{"formula": "m-HfO2", "case": "W substitutional on Hf neighboring a Hf vacancy defect (W_Hf–Vac_Hf), charge -1, spin 1/2, about C1 symmetry, nucleus: Hf with 7 O at 2.05 to 2.26 Å, 3.63 Å from the atom with the most spin", "xc": "r²SCAN on HSE06 geometries", "remark": "this charge is never the stable one; the isotropic part lacks core polarization", "¹⁷⁷Hf Fermi contact hyperfine interaction [MHz]": -2.14, "axial part (A∥ − A_iso)/2 of the ¹⁷⁷Hf hyperfine tensor [MHz]": 0.08}
{"formula": "HfZrO4", "sg": "Pc, No. 7", "case": "N substitutional on O neighboring an Y substitutional on Hf (N_O–Y_Hf), polar orthorhombic phase, Hf and Zr in alternate (001) planes, charge +3, spin 1/2, on the O site with 2 Hf and 1 Zr at a mean 2.11 Å, about C1 symmetry, nucleus: Hf with 7 O at 2.07 to 2.34 Å, 3.19 Å from the atom with the most spin", "xc": "DD-PBE0 on HSE06 geometries", "remark": "the isotropic part lacks core polarization", "¹⁷⁷Hf Fermi contact hyperfine interaction [MHz]": 22.5, "axial part (A∥ − A_iso)/2 of the ¹⁷⁷Hf hyperfine tensor [MHz]": 2.83}